Calculated properties

* α-GaN, pair made of a Mn-for-Ga substitution and a Ca-for-Ga substitution, charge -1, spin 2, about Cs symmetry, nucleus: Ga with 4 N at 1.90 to 1.96 Å, 3.29 Å from the atom with the most spin, mean of 2 alike: DD-PBE0 on HSE06 geometries (remark: the isotropic part lacks core polarization) gallium-69 contact hyperfine constant 12.0 MHz, anisotropic part (A∥ − a_iso)/2 of the ⁶⁹Ga hyperfine interaction 0.73 MHz